formula, case, theory, remark, result
Cp_ad → CHCHCHCHCH_ad reaction on the (0001) face of Co, -, harmonic transition-state theory on RPBE//rev-vdW-DF2, -, log10 of the forward rate constant in s⁻¹ (200 °C) 3.3; log10 of the forward rate constant in s⁻¹ (300 °C) 4.9; log10 of the forward rate constant in s⁻¹ (400 °C) 6.1; log10 of the backward rate constant in s⁻¹ (300 °C) 8.8
AlH(CH3)I(ads) → Al(CH3)I(ads) + H(ads) on Al-terminated γ-TiAl(110), -, harmonic transition-state theory on optB88-vdW//rev-vdW-DF2, the same calculation in rev-vdW-DF2 missed its lab check on barriers; the saddle has no imaginary mode on a rigid slab; the saddle is mainly another motion than the bond's breaking, "log10 of the forward rate constant in s⁻¹ (200 °C) 12.0; log10 of the forward rate constant in s⁻¹ (300 °C) 12.1; log10 of the forward rate constant in s⁻¹ (400 °C) 12.2; log10 of the backward rate constant in s⁻¹ (300 °C, per site at unit coverages) 8.0; log10 of the reaction probability per collision from the gas (300 °C) 0.0"
the reaction N2* → 2 N* on Mo(110) precovered with 7.1 NH per nm², 1.12 nm² cell, harmonic transition-state theory on r²SCAN+rVV10//rev-vdW-DF2, "the same calculation in rev-vdW-DF2 missed its lab check on clean surfaces' barriers; the layer has a lower arrangement that the search missed; the layer rearranges into a higher form than its reference, and a lower one may exist; the search may have missed a lower arrangement of the layer", "log10 of the forward rate constant in s⁻¹ (200 °C) 5.1; log10 of the forward rate constant in s⁻¹ (300 °C) 6.5; log10 of the forward rate constant in s⁻¹ (400 °C) 7.5; log10 of the backward rate constant in s⁻¹ (300 °C, per site at unit coverages) -13.4"
the reaction Ru(chd)(CO)3* → Ru(CO)3* + chd* on Ru/Si-terminated CsCl-type RuSi(110), "chd: 1,3-cyclohexadiene", harmonic transition-state theory on r²SCAN+rVV10//rev-vdW-DF2, "the same calculation in rev-vdW-DF2 missed its lab check on barriers; the path may rise further; only an estimate, as no saddle converged", "log10 of the forward rate constant in s⁻¹ (200 °C) 10.1; log10 of the forward rate constant in s⁻¹ (300 °C) 10.5; log10 of the forward rate constant in s⁻¹ (400 °C) 10.8; log10 of the backward rate constant in s⁻¹ (300 °C, per site at unit coverages) -7.3; log10 of the reaction probability per collision from the gas (300 °C) -0.7"
C2H6* → C2H5* + H* on Hf/N-terminated HfN(100), -, harmonic transition-state theory on RPBE//rev-vdW-DF2, "the program warned about an electronic state; the reactant is unbound in this method, so this means little", log10 of the forward rate constant in s⁻¹ (200 °C) -2.6; log10 of the forward rate constant in s⁻¹ (300 °C) -0.1; log10 of the forward rate constant in s⁻¹ (400 °C) 1.6
the reaction CH3C(C)C(CH)CH3* + O* → CH3C(C)C(C)CH3* + OH* on Ru(0001), -, harmonic transition-state theory on r²SCAN+rVV10//rev-vdW-DF2, the same calculation in rev-vdW-DF2 missed its lab check on barriers, "log10 of the forward rate constant in s⁻¹ (200 °C, per site at unit coverages) -3.0; log10 of the forward rate constant in s⁻¹ (300 °C, per site at unit coverages) -0.1; log10 of the forward rate constant in s⁻¹ (400 °C, per site at unit coverages) 1.9; log10 of the backward rate constant in s⁻¹ (300 °C, per site at unit coverages) 4.0"
*CNH → *CN + *H on Mo3Si(110) (Si-terminated), -, harmonic transition-state theory on rev-vdW-DF2, this method missed its lab check on barriers, "log10 of the forward rate constant in s⁻¹ (200 °C) 3.5; log10 of the forward rate constant in s⁻¹ (300 °C) 5.0; log10 of the forward rate constant in s⁻¹ (400 °C) 6.0; log10 of the backward rate constant in s⁻¹ (300 °C, per site at unit coverages) 9.0"
the reaction AlH2Cl* → AlHCl* + H* on W(110), -, harmonic transition-state theory on rev-vdW-DF2, this method missed its lab check on barriers, "log10 of the forward rate constant in s⁻¹ (200 °C) 12.9; log10 of the forward rate constant in s⁻¹ (300 °C) 12.9; log10 of the forward rate constant in s⁻¹ (400 °C) 12.9; log10 of the backward rate constant in s⁻¹ (300 °C, per site at unit coverages) 11.3; log10 of the reaction probability per collision from the gas (300 °C) 0.0"
TiNF3* → TiNF2* + F* on N/Ti-terminated TiN(100), -, harmonic transition-state theory on rev-vdW-DF2, this method missed its lab check on barriers, "log10 of the forward rate constant in s⁻¹ (200 °C) -1.8; log10 of the forward rate constant in s⁻¹ (300 °C) 0.9; log10 of the forward rate constant in s⁻¹ (400 °C) 2.7; log10 of the backward rate constant in s⁻¹ (300 °C, per site at unit coverages) 5.5"
dissociation of SiI2OCH(CH2N(CH3)2)(CH3)* into dmap* and SiI2* on the Si-terminated NiSi2(111) surface, dmap: 1-dimethylamino-2-propoxide, harmonic transition-state theory on optB88-vdW//rev-vdW-DF2, the same calculation in rev-vdW-DF2 missed its lab check on barriers; the saddle has no imaginary mode on a rigid slab; a reactant or product has no intact minimum, log10 of the forward rate constant in s⁻¹ (200 °C) 4.9; log10 of the forward rate constant in s⁻¹ (300 °C) 6.2; log10 of the forward rate constant in s⁻¹ (400 °C) 7.2
CH2NH2* → CH2NH* + H* on Al/Rh-terminated RhAl(110), -, harmonic transition-state theory on RPBE//rev-vdW-DF2, -, "log10 of the forward rate constant in s⁻¹ (200 °C) 3.7; log10 of the forward rate constant in s⁻¹ (300 °C) 5.3; log10 of the forward rate constant in s⁻¹ (400 °C) 6.5; log10 of the backward rate constant in s⁻¹ (300 °C, per site at unit coverages) 5.3"
reaction Al(CH3CH(CH2)CH3)* + H* → Al* + CH3CH(CH3)CH3* on Al-terminated Al3Ti(110), -, harmonic transition-state theory on optB88-vdW//rev-vdW-DF2, the same calculation in rev-vdW-DF2 missed its lab check on barriers, "log10 of the forward rate constant in s⁻¹ (200 °C, per site at unit coverages) -5.8; log10 of the forward rate constant in s⁻¹ (300 °C, per site at unit coverages) -2.5; log10 of the forward rate constant in s⁻¹ (400 °C, per site at unit coverages) -0.1; log10 of the backward rate constant in s⁻¹ (300 °C, per site at unit coverages) -3.2"